First-principles data

Task: estimate the r²SCAN result for ZnTi4N2 in Cmcm.
Answer: real part of the dielectric function at 633 nm 2.2 and imaginary part of the dielectric function at 633 nm 21

Task: estimate the r2SCAN+rVV10 result for La4SrP5 in Immm.
Answer: mean ε2 over 800–2500 nm (interband only, no Drude term) 6.4

Task: estimate the r²SCAN result for LaNiSn3 in Cmmm.
Answer: ΔHf -0.59 eV per atom

Q: What does r²SCAN give for Y3NiGa5 in P-62m?
A: The CIELAB lightness is 77, the a* (CIELAB colour) is 5, the b* is -1 and the CIELAB chroma C* is 5.

Q: What does r2SCAN shifted to the HSE06 gap give for TiBa2OF6 in Cc?
A: The static refractive index n(0) is 1.65, the ε∞ is 2.72, the refractive index at 589 nm is 1.67, the optical birefringence (λ → ∞) is 0.141, the refractive-index anisotropy at 589 nm is 0.157 and the Abbe number Vd is 48.

Q: What does r2SCAN+rVV10 give for Cm6OsBr10 in P-1?
A: The total magnetization is 0.00 μB per formula unit.

Task: estimate the r2SCAN+rVV10 result for C4H12FNO4Os in Aem2.
Answer: ΔHf -0.50 eV per atom

Q: What does r²SCAN give for NiSi3 in P21/m?
A: The Ni 3d contribution to N(EF) in states per eV per Ni atom is 0.31 and the Si 3p contribution to N(EF) in states per eV per Si atom is 0.16.

Task: estimate the r²SCAN result for FeCuSe2 in P-42m.
Answer: energy offset ΔE to the next same-spin valence band 0.11 eV

Q: What does r²SCAN give for Pt5Co3 in P4/mmm?
A: The mean Bader basin volume V_Bader of Co is 9.8 Å³ and the mean Bader basin volume V_Bader of Pt is 16.3 Å³.

Task: estimate the r²SCAN result for Zn9Pt2Sc3 in Immm.
Answer: real part of the dielectric function at 633 nm -7.8 and imaginary part of the dielectric function at 633 nm 17

Q: What does r²SCAN give for SnRh2 in Pnma?
A: The ΔHf is -0.37 eV per atom.

Task: estimate the r²SCAN result for SmPd2Si in Pnma.
Answer: Sm 5d contribution to N(EF) in states per eV per Sm atom 0.55, Pd 4d contribution to N(EF) in states per eV per Pd atom 0.18 and Si 3p contribution to N(EF) in states per eV per Si atom 0.39

Q: What does r2SCAN+rVV10 give for AgFr5O2Se in P4/mmm?
A: The energy separation between the two highest valence bands is 0.00 eV.

Q: What does r²SCAN give for VMnRuZn in F-43m?
A: The volume-normalized absorption cross section of a small nanosphere in water (400–700 nm) is 9.4 μm²/μm³ and the volume-normalized absorption cross section of a small nanosphere in water (700–1350 nm) is 5.0 μm²/μm³.

Task: estimate the r2SCAN+rVV10 result for SnMnLa2Se5 in Cmc21.
Answer: B/G 2.24, longitudinal sound velocity 3.92 km s⁻¹, transverse sound velocity 2.07 km s⁻¹, average elastic wave velocity vm 2.31 km s⁻¹, Debye temperature (ΘD) 233 K and amorphous limit of the lattice thermal conductivity 0.51 W m-1 K-1

Q: What does HSE give for FeRb3F6 in Fm-3m?
A: The calculated band gap is 5.40 eV.

Task: estimate the r²SCAN result for SrK3F7 in Cm.
Answer: electron eff. mass (13° off the (100) normal) 14 m_0 and electron effective mass me* at 13° from c 26 m_0

Task: estimate the r²SCAN result for RuVTa in I4mm.
Answer: C11 388 GPa, C12 188 GPa, C13 155 GPa, C33 399 GPa, C44 105 GPa and C66 89.8 GPa

Task: estimate the r²SCAN result for NpCaSr2O6 in P21/c.
Answer: ΔHf -3.31 eV per atom

Q: What does r²SCAN give for Al3CoHf3Ge2 in P-62m?
A: The DOS(EF) is 0.37 per eV per atom.

Q: What does r²SCAN give for TiHf5N5 in C2/m?
A: The C44 is 130 GPa, the C55 is 150 GPa, the C66 is 126 GPa, the C15 is -1.5 GPa, the C25 is 1.6 GPa and the C35 is 4.2 GPa.

Task: estimate the r²SCAN result for NpNa2Rb3O6 in C2/m.
Answer: O 2p electron count per atom (filled states) 4.8 and oxygen 2p band centre (filled states only, valence band top at zero) -1.45 eV

Task: estimate the r2SCAN+rVV10 result for Na(H2S)(SeH) in C2/m.
Answer: electric field gradient (EFG) Vzz at sodium nuclei -0.096 ×10²¹ V/m², ηQ(Na) 0.44, Na NQCC (absolute value) 0.241 MHz, highest nuclear quadrupole resonance frequency of sodium 0.124 MHz, electric field gradient (EFG) Vzz at selenium nuclei 41.3 ×10²¹ V/m² and ηQ(Se) 0.08